DFT (PBEsol) gives the band of the bend of OH bonded to Hf and Si (one mode per cell) at the reacting site before the step O-HfCl3* + MeOH → O-HfCl2(OMe)* + HCl (earlier: HfCl4 binds at O-H and loses Cl as HCl) on α-cristobalite SiO2(101) with 4.9 single silanols per nm² (1.6 nm² cell) (remark: not checked against measurements) an infrared band strength per cell for out-of-plane polarisation of 78 km/mol.